Simulation summary

| crystal | symmetry | case | theory | remark | m_e* [m_0] |
|---|---|---|---|---|---|
| Be2CuGaSe4 | I-42m | - | PBEsol+D3(BJ) | - | 0.40 |
| sodium lanthanum telluride NaLaTe2 | No. 166 | - | rev-vdW-DF2 | - | 0.50 |
| cesium rubidium palladium hydride CsRbPdH4 | No. 47 | - | DFT-r2SCAN | - | 0.36 |
| lead metatantalate | No. 12 | - | DFT-r2SCAN | - | 1.00 |
| Ga2AlBSb4 | I-42m | - | DFT-r2SCAN | - | 0.25 |
| MgLu2SnO6 | R-3 | - | DFT (LDA) | - | 0.38 |
| rubidium yttrium thallium sulfide RbY2TlS4 | No. 187 | - | DFT-PBEsol | - | 0.77 |
| Ga7NAs6 | R3 | - | r2SCAN+D3(BJ)-ATM | - | 0.05 |
| cesium copper telluride CsCuTe | No. 187 | - | TASK | - | 0.15 |
| Sr2Si2AsP3 | C2 | - | DFT-PBEsol | doubtful | 0.48 |
| LiPbF3 | R3m | - | DFT (LDA) | - | 0.40 |
| PdTeO3 | No. 11 | - | mBJ | - | 0.69 |
| ordered Mg0.25Hg0.75Se | No. 215 | - | DFT-r2SCAN | doubtful: the gap is so narrow that the bands may be inverted | 0.03 |
| Sb2OSeS | No. 1 | - | AM05 | - | 0.24 |
| beryllium cadmium zinc sulfide Be4CdZn3S8 | No. 156 | - | HLE16 | - | 0.70 |
| cadmium zinc sulfide CdZn2S3 | No. 156 | +1.6% biaxial strain in the (11-20) plane | DFT (LDA) | - | 0.15 |